DFT results

compound; space group; theory; result
LiUN2; I41/amd; r²SCAN; in-plane (ab) hole effective mass 1.0 m0
InTaVO6; C2/c; r2SCAN+U; "energy separation between the spin-up and spin-down valence band maxima 1.31 eV; absolute difference between majority- and minority-spin CBM energies 0.62 eV"
TaRuSi; P-62m; r²SCAN; "ratio of absorption cross-section to particle volume for a small sphere suspended in water at wavelengths of 400 to 700 nm 9.9 μm²/μm³; ratio of absorption cross-section to particle volume for a small sphere suspended in water at wavelengths of 700 to 1350 nm 3.8 μm²/μm³"
CuCo4AlSe8; F-43m; r²SCAN; effective mass of electrons 0.92 m0
Sr2IrAl; R3m; r2SCAN+rVV10; N(E_F) 0.62 per eV per atom
Sc5Sn2Ge2; Cmce; r²SCAN; "interband contribution to ε_2 at 0.5 eV 28; interband contribution to ε_2 at 0.75 eV 37; interband contribution to ε_2 at 1 eV 33; interband contribution to ε_2 at 1.25 eV 22; interband contribution to ε_2 at 1.5 eV 18; interband contribution to ε_2 at 2 eV 16"
Mg2TiRh4In; P4/mmm; r²SCAN; "mean Bader effective charge Q_B of Mg 1.60 e; mean Bader effective charge Q_B of Ti 1.53 e; mean Bader effective charge Q_B of Rh -1.29 e; mean Bader effective charge Q_B of In 0.44 e"
BaCaCdBi2; Cmc21; r2SCAN+rVV10; mean atomic volume 34.4 Å3/atom
FeTeSe; Pmn21; r²SCAN; N(E_F) 0.31 per eV per atom
RaLa2Mn2O7; I4/mmm; r2SCAN+U; "ratio of absorption cross-section to particle volume for a small sphere suspended in water at wavelengths of 400 to 700 nm 9.4 μm²/μm³; ratio of absorption cross-section to particle volume for a small sphere suspended in water at wavelengths of 700 to 1350 nm 16 μm²/μm³"
Cu2Au4Al; I4/mmm; r²SCAN; "plasma frequency ω_p 6.28 eV; rms Fermi velocity ⟨v_F²⟩^(1/2) 9.26 ×10⁵ m/s; λ × ρ_0 12.1 ×10⁻¹⁶ Ω m²; minimum plasma frequency 6.05 eV; plasma frequency along the direction where it is highest 6.40 eV; ρλ product along the best axis 11.9 ×10⁻¹⁶ Ω m²"
NaFeGe2O6; C2/c; r2SCAN+U; "3d-projected electron count per Fe site in the occupied bands 5.6; centre of gravity of the occupied Fe 3d states with respect to the top of the valence band -5.39 eV; 4s-projected electron count per Ge site in the occupied bands 0.5; centre of gravity of the occupied Ge 4s states with respect to the top of the valence band -7.39 eV; 4p-projected electron count per Ge site in the occupied bands 1.0; centre of gravity of the occupied Ge 4p states with respect to the top of the valence band -4.21 eV"
SrZn2Ge2; I4/mmm; r²SCAN; "ratio of absorption cross-section to particle volume for a small sphere suspended in water at wavelengths of 400 to 700 nm 10 μm²/μm³; ratio of absorption cross-section to particle volume for a small sphere suspended in water at wavelengths of 700 to 1350 nm 4.3 μm²/μm³"
Li4MgPt2Al; P-4m2; r²SCAN; calculated E_g 0.00 eV
Ra2AlCmO5; P21/m; r²SCAN; "DOS effective mass m_d* of the conduction band 0.38 m0; effective DOS N_c (T = 300 K) 5.8e+18 per cm³; spacing of the two lowest conduction bands in the spin channel of the CBM 1.04 eV; effective mass of holes 9.4 m0; valence-band density-of-states effective mass 8.8 m0; effective DOS N_v (T = 300 K) 6.5e+20 per cm³"
CsTlPbBr6; P312; r2SCAN+rVV10; mean atomic volume 41.3 Å3/atom